Computed values

When a cubic PtSn2(110)/rhombohedral PrAlO3(10-14) stack is calculated with r²SCAN+rVV10 with HSE06 band edges (remark: this method failed a lab check: a barrier's change between two metals on one substrate; 4f levels left out), the n-type Schottky barrier is 1.19 eV and the p-type Schottky barrier is 4.25 eV.
We ran r²SCAN+rVV10 on Sc(0001)/BaF2(111) (fluorite type) and found that its interfacial distance is 1.94 Å.
When a cubic TiN(100)/orthorhombic BaMgF4(010) junction is calculated with r²SCAN+rVV10, the shortest nearest-neighbour distance across the interface is 2.20 Å and the dipole-induced potential shift at the interface is 0.89 eV.
When In0.4375Al0.5625P0.5Sb0.5/In0.5625Al0.4375As on InP(001) is calculated with HSE06 + SOC, the electron barrier from In0.4375Al0.5625P0.5Sb0.5 into In0.5625Al0.4375As is -0.561 eV, the hole barrier from In0.4375Al0.5625P0.5Sb0.5 into In0.5625Al0.4375As is 0.360 eV, the theoretical band gap E_g of In0.4375Al0.5625P0.5Sb0.5 is 1.494 eV and the theoretical band gap E_g of In0.5625Al0.4375As is 1.293 eV.